{"formula": "hydroxyl-covered monoclinic HfO2(-111) with OH densities of 2.3 nm⁻² (terminal) and 2.3 nm⁻² (bridging)", "case": "surface Hf atom (bonded to 6 O, and to F of the adsorbate; 1.5 Å below the adsorbate-free surface's top heavy atom; one of 2 alike) beside reacted XeF2 (split into Xe (on Hf) and 2 × F (on Hf)), surface concentration Γ = 0.76 nm⁻²", "xc": "PBEsol ΔSCF on r²SCAN+rVV10 geometries", "remark": "its lab check passed, but had no case like this; its calibration, in a metal, may not carry over; other products may be lower; less sure for a transition metal in a compound", "Hf 4f7/2 core ionization energy (relative to the vacuum level of the surface with no adsorbate, calibrated using one experimental peak) [eV]": 21.00}